When Cu2SiTe4Zn (stannite, I-42m) at ambient pressure is measured, the band gap is 1.47 eV (300 K, direct). At the evGW0@r2SCAN level, stannite Cu2SiTe4Zn (space group I-42m, tetragonal) (at 3 GPa) shows a calculated band gap of 0.96 eV.
According to DFT-PBEsol, Heusler Fe2MnSi (+1.5% uniaxial strain along [001]) has a calculated band gap of 0.00 eV.
According to DFT-PBEsol, trigonal CGeNbTi (space group P-3m1, trigonal) has a calculated band gap of 0.00 eV.
According to AM05, tetragonal CoPd4Ru3Si4 (space group I-42m, tetragonal) has a calculated band gap of 0.00 eV.
At the DFT (LDA) level, hexagonal AlAsN2Ti4 (space group P-6m2, hexagonal) shows a calculated band gap of 0.00 eV.
According to DFT-HSE06, tetragonal Ge2NbSb2Zr (space group P4mm, tetragonal) has a calculated band gap of 0.00 eV.
At the RS-DDH+SOC level, orthorhombic BaCdF6Sr (space group Imm2, orthorhombic) shows a calculated band gap of 9.33 eV.
According to DFT-PBEsol, hexagonal CuInSn (space group P63mc, hexagonal) has a calculated band gap of 0.00 eV.